{"compound": "Sc2GaAlN4", "space_group": "P2/m", "system": "uniaxial strain ∥ [100]: +2%", "method": "optB88-vdW", "theoretical min. direct gap [eV]": 1.216}
{"compound": "CdZn3Se2Te2", "space_group": "Cm", "method": "HSE", "theoretical min. direct gap [eV]": 1.512}
{"compound": "Sr6Ca2N4Se", "space_group": "R3m", "system": "(0001) in-plane biaxial strain of +1.6%, no out-of-plane cell relaxation", "method": "r2SCANh", "theoretical min. direct gap [eV]": 0.932}
{"compound": "BiPTe2S", "space_group": "P2/m", "method": "revTPSS", "remark": "doubtful: the gap is so narrow that the bands may be crossed or inverted", "theoretical min. direct gap [eV]": 0.100}
{"compound": "Rb2ZnGeSe4", "space_group": "I-42m", "method": "rSCAN", "theoretical min. direct gap [eV]": 2.378}
{"compound": "Rb2CdF4", "space_group": "I4/mmm", "system": "under biaxial strain of +0.8% in the (001) plane", "method": "HSE", "theoretical min. direct gap [eV]": 6.984}
{"compound": "Cd3ZnSe3Te", "space_group": "Cm", "system": "at 1.5 gigapascals", "method": "r2SCAN0", "theoretical min. direct gap [eV]": 2.329}
{"compound": "SrGaPO", "space_group": "P3m1", "system": "lattice fixed to that of BaGaPO", "method": "DFT-LDA", "theoretical min. direct gap [eV]": 1.282}
{"compound": "ScAgSSe", "space_group": "Cm", "system": "-2% biaxial strain in the (010) plane", "method": "optPBE-vdW", "theoretical min. direct gap [eV]": 1.471}
{"compound": "CsNaPH", "space_group": "P3m1", "system": "at 3 gigapascals", "method": "QSGW", "theoretical min. direct gap [eV]": 3.538}
{"compound": "TiSi3O8", "space_group": "P2/m", "method": "r2SCANh", "theoretical min. direct gap [eV]": 2.479}
{"compound": "SbTeCl", "space_group": "C2/m", "method": "HSE03", "theoretical min. direct gap [eV]": 1.466}
{"compound": "Rb2SnBr6", "space_group": "I4/m", "method": "GW (G0W0@HSE06)", "theoretical min. direct gap [eV]": 3.856}
{"compound": "CuInAl3GaO8", "space_group": "R3m", "method": "mBEEF", "remark": "doubtful: the gap is so narrow that the bands may be crossed or inverted", "theoretical min. direct gap [eV]": 0.119}
{"compound": "SrZrAs2O8", "space_group": "C2/m", "system": "at 8 gigapascals", "method": "LAK", "theoretical min. direct gap [eV]": 4.599}
{"compound": "B-type yttrium(III) oxide", "system": "sheared by +3.38% between the [100] and [010] axes", "method": "DD-RSH-CAM", "theoretical min. direct gap [eV]": 7.235, "expt.": "unstrained Y2O3 (Ia-3): band gap = 5.6 eV (approximate)"}
{"compound": "carbon", "space_group": "Fd-3m", "method": "HSEsol", "theoretical min. direct gap [eV]": 6.960, "expt.": "smallest direct gap = 7.0 eV (diamond, approximate, optical spectrum threshold)"}
{"compound": "K2CaCdSb2", "space_group": "P-4m2", "method": "HSE", "theoretical min. direct gap [eV]": 1.325}
{"compound": "SrSeF6", "space_group": "C2/m", "method": "DD-r2SCANH+SOC", "theoretical min. direct gap [eV]": 8.537}
{"compound": "Cu2AlBSe4", "space_group": "I-4", "method": "GW (G0W0@r2SCAN)", "theoretical min. direct gap [eV]": 2.278}
{"compound": "Cu2CdSiS2Te2", "space_group": "Fmm2", "method": "DFT-LDA", "theoretical min. direct gap [eV]": 0.226}
{"compound": "SnGe3O4", "space_group": "P1", "system": "+0.75% biaxial strain in the (001) plane", "method": "DD-r2SCANH", "theoretical min. direct gap [eV]": 3.180}
{"compound": "RbAlTe2", "space_group": "I4/mcm", "method": "HSE", "theoretical min. direct gap [eV]": 2.732}
{"compound": "K3AgC4N4", "space_group": "R3c", "method": "M06-SX", "theoretical min. direct gap [eV]": 6.257}
{"compound": "iodine chloride", "space_group": "P2_1/c", "method": "BEEF-vdW", "remark": "doubtful: it relaxed to a cell whose proportions differ from the given one's by over 8%", "theoretical min. direct gap [eV]": 1.860}
{"compound": "BeZnTe2", "space_group": "Pmn2_1", "system": "uniaxial strain ∥ [001]: +2.4%", "method": "HSE", "theoretical min. direct gap [eV]": 2.770}
{"compound": "Cd3HgS2Se2", "space_group": "R3m", "system": "under biaxial strain of +1% in the (10-10) plane", "method": "GGA-PBEsol", "remark": "doubtful: the gap is so narrow that the bands may be crossed or inverted", "theoretical min. direct gap [eV]": 0.095}
{"compound": "Pb3SiO8", "space_group": "R-3", "method": "HSE", "theoretical min. direct gap [eV]": 0.651}
{"compound": "chalcopyrite ZGP", "system": "under biaxial strain of +2.4% in the (001) plane", "method": "GGA-PBEsol", "theoretical min. direct gap [eV]": 0.965, "expt.": "unstrained ZnGeP2 (chalcopyrite, I-42d): smallest direct gap = 2.37 eV (298 K)"}
{"compound": "CsK2I3", "space_group": "P-3m1", "system": "lattice fixed to that of RbK2I3", "method": "DSH", "theoretical min. direct gap [eV]": 6.598}
{"compound": "CsYSe2", "space_group": "P-3m1", "method": "GGA-PBEsol", "theoretical min. direct gap [eV]": 1.938}
{"compound": "LaCoPoO6", "space_group": "P312", "method": "HSE", "theoretical min. direct gap [eV]": 3.159}